DFT results

compound; symmetry; theory; result
Ba5Ga2Al3Ge (barium gallium aluminum germanide); P-6m2, hexagonal; r²SCAN; resistivity × MFP, worst axis 88.8 ×10⁻¹⁶ Ω m²
La3PdC (lanthanum palladium carbide); C2/m, monoclinic; r²SCAN; resistivity × MFP, worst axis 37.4 ×10⁻¹⁶ Ω m²
Ti4Mn3Ru intermetallic; P4/mmm, tetragonal; r²SCAN; "resistivity × MFP, worst axis 29.2 ×10⁻¹⁶ Ω m²; degree of transport spin polarisation -31 %"
Sc3CoSi2; Pnma; r²SCAN; "resistivity × MFP, worst axis 61.8 ×10⁻¹⁶ Ω m²; degree of transport spin polarisation -17 %"